{"compound": "Cu5 Pd1", "space_group": "Cmmm, #65", "system": "Pt_Cu (site 1 of 3), 1 in 30", "method": "HISS", "electronic DOS in a window of about ±0.4 eV centered on the Fermi energy [states/eV per atom]": 0.210}
{"compound": "Ge2 Rh5 Si1", "space_group": "Pbam, #55", "method": "HSE06", "electronic DOS in a window of about ±0.4 eV centered on the Fermi energy [states/eV per atom]": 0.386}
{"compound": "Y3PdIn5", "space_group": "P31m", "method": "LDA", "electronic DOS in a window of about ±0.4 eV centered on the Fermi energy [states/eV per atom]": 0.376}
{"compound": "C5 Ta1 W1 Zr3", "space_group": "Cm, #8", "system": "Ta_Zr[0] (site 3 of 3), 30-atom cell", "method": "optPBE-vdW", "electronic DOS in a window of about ±0.4 eV centered on the Fermi energy [states/eV per atom]": 0.279}
{"compound": "1T-NbS2", "space_group": "P-3m1", "method": "MVS", "electronic DOS in a window of about ±0.4 eV centered on the Fermi energy [states/eV per atom]": 0.523}
{"compound": "Al2 Fe1 Mn1 Rh2 Ti2", "space_group": "P-4m2, #115", "method": "PBEsol", "electronic DOS in a window of about ±0.4 eV centered on the Fermi energy [states/eV per atom]": 0.674, "spin polarisation near the Fermi level [%]": -49.33, "largest local spin magnetic moment μ_spin [μB]": 0.945}
{"compound": "dicalcium cuprate", "space_group": "Immm, #71", "system": "Zr_Cu, 11.1% Zr", "method": "r2SCAN", "electronic DOS in a window of about ±0.4 eV centered on the Fermi energy [states/eV per atom]": 0.198}
{"compound": "Ag1 In1 Sn1", "space_group": "P2/m, #10", "system": "v_Sn[0], 24-atom cell", "method": "r2SCAN+rVV10", "electronic DOS in a window of about ±0.4 eV centered on the Fermi energy [states/eV per atom]": 0.366}
{"compound": "Rh6 Sc5 Zr1", "space_group": "C2/m, #12", "system": "Pd_Rh (next to 6 Sc and 2 Zr), 1 in 18", "method": "HISS", "electronic DOS in a window of about ±0.4 eV centered on the Fermi energy [states/eV per atom]": 0.365}
{"compound": "Nb1 Ru4 Y3", "space_group": "P4/mmm, #123", "system": "Ni_Ru (8-fold site), 1 in 16", "method": "HISS", "electronic DOS in a window of about ±0.4 eV centered on the Fermi energy [states/eV per atom]": 0.297}
{"compound": "Mn1 Mo1 V2", "space_group": "Pmma, #51", "method": "PBEsol", "electronic DOS in a window of about ±0.4 eV centered on the Fermi energy [states/eV per atom]": 0.624, "Hill-averaged shear modulus G_H [GPa]": 103.8, "E_Hill [GPa]": 273.3, "Poisson's ratio (Voigt–Reuss–Hill average)": 0.317, "polycrystalline longitudinal sound velocity [km/s]": 6.867, "transverse sound velocity v_t of the polycrystalline aggregate [km/s]": 3.553}
{"compound": "Al5 Co1 Y1", "space_group": "P4/mmm, #123", "method": "r2SCAN", "electronic DOS in a window of about ±0.4 eV centered on the Fermi energy [states/eV per atom]": 0.287}